Calculated properties

Pd5Al (Pmmn)
functional: r2SCAN
ΔE<sub>f</sub>: -0.4 eV/atom

tetragonal LiAgSn<sub>2</sub>Te<sub>2</sub>F<sub>2</sub> (P-4m2)
functional: LDA
ΔE<sub>f</sub>: -1.1 eV/atom

YPd (Pm-3m)
functional: HSE06
remark: doubtful: it includes the strain energy of another functional's geometry
ΔE<sub>f</sub>: -1.0 eV/atom
experiment: YPd (phase not stated): formation enthalpy -190 kJ/mol, or -0.984 eV/atom (298 K, high temperature calorimetry)

CaGa2Bi2 (P63/mmc)
functional: r2SCAN
ΔE<sub>f</sub>: -0.4 eV/atom